Calculated properties

DFT-PBEsol predicts that AuCuAl₂Se₄ [I4̄] (+1.12% shear strain between [100] and [001]) has an energy relative to the unstrained cell of 0.220 meV/atom and a shear stress of 0.272 GPa.
BEEF-vdW gives stannite Cu₂CdGeSe₄ (+1.6% uniaxial strain along [100]) an energy relative to the unstrained cell of 0.678 meV/atom and a uniaxial stress, positive in tension of 0.590 GPa.
MACE-MPA-0 (machine-learned potential) predicts that AlB₂P₂As [Imm2] (+0.5% biaxial strain in the (100) plane) has an energy relative to the unstrained cell of 0.452 meV/atom and a mean in-plane stress, positive in tension of 0.974 GPa.
SCAN+rVV10 predicts that AlNbO₄ [Cmmm] (+1.5% uniaxial strain along [100]) has an energy relative to the unstrained cell of 4.041 meV/atom and a uniaxial stress, positive in tension of 8.837 GPa.
DFT-r2SCAN gives Ba₂AlNbO₆ [Fm3̄m] (+1.2% uniaxial strain along [111]) an energy relative to the unstrained cell of 1.820 meV/atom and a uniaxial stress, positive in tension of 3.813 GPa.
AM05 predicts that B1 AlN (-3.6% biaxial strain in the (001) plane, other dimensions held) has an energy relative to the unstrained cell of 47.92 meV/atom and a mean in-plane stress, positive in tension of -28.26 GPa.
DFT-PBEsol gives NaAg2InCl6 [R3] (-4.5% biaxial strain in the (0001) plane) an energy relative to the unstrained cell of 13.39 meV/atom and a mean in-plane stress, positive in tension of -1.936 GPa.
DFT-PBEsol predicts that BaZnTe₂O₇ [Ama2] (-3% biaxial strain in the (001) plane) has an energy relative to the unstrained cell of 16.16 meV/atom and a mean in-plane stress, positive in tension of -6.384 GPa.
PET-MAD-S 1.6 (machine-learned potential) gives Cr3Si-type Mo₃Sn (-1.6% biaxial strain in the (110) plane) an energy relative to the unstrained cell of 9.844 meV/atom and a mean in-plane stress, positive in tension of -6.061 GPa.
GFN1-xTB (tight binding) predicts that InGa3P3As [R3m] (-0.5% biaxial strain in the (0001) plane) has an energy relative to the unstrained cell of 0.487 meV/atom and a mean in-plane stress, positive in tension of -0.680 GPa.
BEEF-vdW gives RbHS [Cmcm] (+2% biaxial strain in the (001) plane) an energy relative to the unstrained cell of 1.241 meV/atom and a mean in-plane stress, positive in tension of 0.419 GPa.
PET-OMat-S (machine-learned potential) predicts that Hg2Zn4S5Se [R3m] (+1% biaxial strain in the (0001) plane) has an energy relative to the unstrained cell of 1.553 meV/atom and a mean in-plane stress, positive in tension of 1.058 GPa.